Calculated properties

| compound | space group | case | method | Seebeck coefficient α for a doping density of 1e+18/cm³ at 900 K [uV/K] | Seebeck coefficient α for a doping density of 1e+19/cm³ at 900 K [uV/K] | Seebeck coefficient α for a doping density of 1e+20/cm³ at 900 K [uV/K] | Seebeck coefficient α for a doping density of 1e+21/cm³ at 900 K [uV/K] |
|---|---|---|---|---|---|---|---|
| BaCa2MgSi2O8 | P-3m1 | holes | r2SCAN + spin-orbit coupling | 844 | 646 | 448 | 257 |
| Bi₄Nb₂O₁₁ | P-1, #2 | electrons in the conduction band | r2SCAN + spin-orbit coupling | -712 | -514 | -315 | -114 |